Computed values

1. single Sc_Si defect 0.6 Å beneath the Si-terminated (111) surface of C54-TiSi<sub>2</sub>, a < b < c setting: rev-vdW-DF2 (remark: the clean surface is partly reconstructed; metastable, as a structure with a displaced host atom lies over 1 eV lower) signed vertical distance of Sc above the clean slab's top atoms 0.01 Å, off-centre displacement of the scandium atom 0.63 Å, nearest Sc–Ti separation 2.66 Å, nearest Sc–Si separation 2.69 Å, Bader charge of the scandium atom 1.07 e, maximum host-atom displacement 0.38 Å
2. Sc_Mo defect 3.1 Å beneath the Si-terminated surface of tetragonal MoSi<sub>2</sub>(112): rev-vdW-DF2 signed vertical distance of Sc above the clean slab's top atoms -2.77 Å, off-centre displacement of the scandium atom 0.30 Å, nearest Sc–Si separation 2.65 Å, nearest Sc–Mo separation 3.01 Å, Bader charge of the scandium atom 1.29 e, maximum host-atom displacement 1.01 Å
3. Sc in place of one Ru atom 2.1 Å below the Ru(0001) surface: rev-vdW-DF2 signed vertical distance of Sc above the clean slab's top atoms -2.01 Å, off-centre displacement of the scandium atom 0.05 Å, nearest Sc–Ru separation 2.62 Å, Bader charge of the scandium atom 1.34 e, maximum host-atom displacement 0.08 Å
4. Al/Ni-terminated (110) face of NiAl with one scandium atom substituted at a top-layer aluminum site: rev-vdW-DF2 signed vertical distance of Sc above the clean slab's top atoms 0.29 Å, off-centre displacement of the scandium atom 0.29 Å, nearest Sc–Ni separation 2.62 Å, nearest Sc–Al separation 2.94 Å, Bader charge of the scandium atom 1.38 e, maximum host-atom displacement 0.12 Å
5. Sc in place of one Al atom in the top plane of the Al/Sc-terminated Al3Sc(111) surface: rev-vdW-DF2 signed vertical distance of Sc above the clean slab's top atoms 0.24 Å, off-centre displacement of the scandium atom 0.24 Å, nearest Sc–Al separation 2.95 Å, distance between Sc and its nearest Sc neighbour 2.97 Å, Bader charge of the scandium atom 0.99 e, maximum host-atom displacement 0.08 Å